DFT results

crystal, space group, case, theory, remark, result
TiRhPtAu, Pmmm, -, PBEsol, "doubtful: the average over energy may be far from the value at the Fermi level itself, and can even change the other way", D(E) averaged from about 0.2 eV below to about 0.2 eV above E_F 0.397 states/eV per atom
CaYIr4 intermetallic, F-43m, +3% biaxial (001) strain at constant perpendicular cell length, PBEsol, -, D(E) averaged from about 0.2 eV below to about 0.2 eV above E_F 0.932 states/eV per atom; total energy per atom referenced to zero strain 40.06 meV/atom; half-trace of the in-plane stress tensor (compression negative) 11.35 GPa
calcium zinc germanide (CaZn3Ge), I4mm, -, LDA, -, D(E) averaged from about 0.2 eV below to about 0.2 eV above E_F 0.280 states/eV per atom
hafnium iridium carbide (Hf2Ir6C), Fm-3m, -, AM05, -, D(E) averaged from about 0.2 eV below to about 0.2 eV above E_F 0.418 states/eV per atom
Nb2SnS2Se4, P3m1, -, r2SCAN+D3(BJ), -, D(E) averaged from about 0.2 eV below to about 0.2 eV above E_F 0.486 states/eV per atom
MnPbAl2 intermetallic, I4/mmm, keeping the MnGaAl2 lattice, HISS, -, D(E) averaged from about 0.2 eV below to about 0.2 eV above E_F 0.264 states/eV per atom; DOS spin polarization near E_F 9.06 %; maximum local spin moment 4.066 μ_B
Cr2Mn3Al, P4/mmm, -, rSCAN, -, D(E) averaged from about 0.2 eV below to about 0.2 eV above E_F 0.511 states/eV per atom
radium palladium iodide (RaPdI6), R-3m, -, LAK, -, D(E) averaged from about 0.2 eV below to about 0.2 eV above E_F 0.218 states/eV per atom
HfCuGaAl intermetallic, Pmmm, -, MS2, -, D(E) averaged from about 0.2 eV below to about 0.2 eV above E_F 0.325 states/eV per atom; mean magnitude of the group velocity on the Fermi surface 6.580 10⁵ m/s
scandium hafnium boride (ScHf2B6), P6/mmm, -, mBEEF, -, D(E) averaged from about 0.2 eV below to about 0.2 eV above E_F 0.149 states/eV per atom
L21 GdPd2In, -, biaxially strained by -1% in the (001) plane, WC, -, D(E) averaged from about 0.2 eV below to about 0.2 eV above E_F 0.563 states/eV per atom; mean magnitude of the group velocity on the Fermi surface 6.133 10⁵ m/s; DOS spin polarization near E_F -1.50 %; maximum local spin moment 6.987 μ_B
Y3IrZn2Al3 intermetallic, P-62m, -, TM, -, D(E) averaged from about 0.2 eV below to about 0.2 eV above E_F 0.871 states/eV per atom